DFT results

When HCOOH(ads) → COOH(ads) + H(ads) on Ir(211) at a F precoverage of 12.8 nm⁻² (1.09 nm² cell) is calculated with harmonic transition-state theory on rev-vdW-DF2 (remark: this method missed its lab check on clean surfaces' barriers; the layer rearranges into a higher form than its reference, and a lower one may exist), the decadic logarithm of the forward rate coefficient in s⁻¹ at 200 °C is -0.6, the decadic logarithm of the forward rate coefficient in s⁻¹ at 300 °C is 1.7, the decadic logarithm of the forward rate coefficient in s⁻¹ at 400 °C is 3.3 and the log10 of the reverse reaction rate per site in s⁻¹ at unit coverages and 300 °C is 1.1.
We ran harmonic transition-state theory on r²SCAN+rVV10//rev-vdW-DF2 on the reaction CH3OH* → CH2OH* + H* on Rh(211) precovered with 1.7 acac per nm² (1.78 nm² cell, acac: acetylacetonate) (remark: the same calculation in rev-vdW-DF2 missed its lab check on clean surfaces' barriers; the barrier may be too high, as the path starts above the reactants' lowest state; the slab's lower magnetic state isn't used) and found that its decadic logarithm of the forward rate coefficient in s⁻¹ at 200 °C is 6.4, its decadic logarithm of the forward rate coefficient in s⁻¹ at 300 °C is 7.6, its decadic logarithm of the forward rate coefficient in s⁻¹ at 400 °C is 8.4 and its log10 of the reverse reaction rate per site in s⁻¹ at unit coverages and 300 °C is 4.9.
We ran harmonic transition-state theory on r²SCAN+rVV10//rev-vdW-DF2 on the reaction Ru(CH2CHCHCH2)(PhEt)* → Ru(CH2CHCHCH2)* + PhEt* on Ru(10-15) precovered with 5.9 CO per nm² (1.69 nm² cell, PhEt: ethylbenzene) (remark: the same calculation in rev-vdW-DF2 missed its lab check on clean surfaces' barriers; an adsorbed state may be short-lived; the saddle is mainly another motion than the bond's breaking; may be too fast, as any rise to the separated fragments isn't counted) and found that its decadic logarithm of the forward rate coefficient in s⁻¹ at 200 °C is 11.4, its decadic logarithm of the forward rate coefficient in s⁻¹ at 300 °C is 11.5 and its decadic logarithm of the forward rate coefficient in s⁻¹ at 400 °C is 11.5.
When the reaction H2O* → OH* + H* on Mo(110) precovered with 6.2 I per nm² (1.12 nm² cell) is calculated with harmonic transition-state theory on r²SCAN+rVV10//rev-vdW-DF2 (remark: the same calculation in rev-vdW-DF2 missed its lab check on clean surfaces' barriers), the decadic logarithm of the forward rate coefficient in s⁻¹ at 200 °C is 7.4, the decadic logarithm of the forward rate coefficient in s⁻¹ at 300 °C is 8.3, the decadic logarithm of the forward rate coefficient in s⁻¹ at 400 °C is 8.9 and the log10 of the reverse reaction rate per site in s⁻¹ at unit coverages and 300 °C is -2.5.
We ran harmonic transition-state theory on RPBE//rev-vdW-DF2 on H–O bond cleavage in adsorbed OH, leaving H* and O*, on Ni2Al3(10-11) with Al termination and found that its decadic logarithm of the forward rate coefficient in s⁻¹ at 200 °C is 3.9, its decadic logarithm of the forward rate coefficient in s⁻¹ at 300 °C is 5.4, its decadic logarithm of the forward rate coefficient in s⁻¹ at 400 °C is 6.6 and its log10 of the reverse reaction rate per site in s⁻¹ at unit coverages and 300 °C is -0.7.
When the reaction AlCl3* → AlCl2* + Cl* on Al-terminated RuAl(100) precovered with 1.9 tmm per nm² (1.07 nm² cell, tmm: trimethylenemethane) is calculated with harmonic transition-state theory on r²SCAN+rVV10//rev-vdW-DF2 (remark: the same calculation in rev-vdW-DF2 missed its lab check on clean surfaces' barriers; the saddle has no imaginary mode on a rigid slab; the saddle is mainly another motion than the bond's breaking; may be too fast, as any rise to the separated fragments isn't counted), the decadic logarithm of the forward rate coefficient in s⁻¹ at 200 °C is -1.3, the decadic logarithm of the forward rate coefficient in s⁻¹ at 300 °C is 1.1, the decadic logarithm of the forward rate coefficient in s⁻¹ at 400 °C is 2.9 and the log10(sr) at 300 °C, with sr the reactive sticking coefficient without blocking by the layer is 0.0.
When the reaction Si2H6* → SiH3SiH2* + H* on Si-terminated tetragonal MoSi2(112) precovered with 1.8 C6H6 per nm² (1.65 nm² cell) is calculated with harmonic transition-state theory on r²SCAN+rVV10//rev-vdW-DF2 (remark: the same calculation in rev-vdW-DF2 missed its lab check on clean surfaces' barriers; DFT didn't follow the whole path), the decadic logarithm of the forward rate coefficient in s⁻¹ at 200 °C is 7.9, the decadic logarithm of the forward rate coefficient in s⁻¹ at 300 °C is 8.5, the decadic logarithm of the forward rate coefficient in s⁻¹ at 400 °C is 8.9 and the log10(sr) at 300 °C, with sr the reactive sticking coefficient without blocking by the layer is -2.7.